At the r2SCAN+rVV10 level, a neutral C atom on Si's site in clean Si(001)-2×1, calculated in a cell of four dimers (1.18 nm² cell) shows a change in the cell's outward dipole (with C in the top atomic layer, from the slab with C in the ninth atomic layer) of 0.07 e Å, a change in the cell's outward dipole (with C in the second atomic layer, from the slab with C in the ninth atomic layer) of -0.02 e Å, a change in the cell's outward dipole (with C in the third atomic layer (between the dimer rows), from the slab with C in the ninth atomic layer) of 0.04 e Å, a change in the cell's outward dipole (with C in the third atomic layer (under a dimer row), from the slab with C in the ninth atomic layer) of -0.02 e Å, a change in the cell's outward dipole (with C in the fourth atomic layer (between the dimer rows), from the slab with C in the ninth atomic layer) of -0.02 e Å and a change in the cell's outward dipole (with C in the fourth atomic layer (under a dimer row), from the slab with C in the ninth atomic layer) of 0.02 e Å. According to RPBE//r2SCAN+rVV10, the etch step (*O)2(*S)SiF + HF(g) → (*O)(*S)SiF2 + *OH (HF breaking the Si-O back bond; S in place of one of the site's O neighbours) on α-cristobalite SiO2(101) with 4.9 single silanols per nm² (1.63 nm² cell) (remark: not checked against measurements) has an adsorption energy before reaction (negative if bound) of -0.41 eV, an energy of reaction, separated reactants to product of 0.40 eV and an energy change of reaction from isolated reactants to product, best site found of -0.03 eV.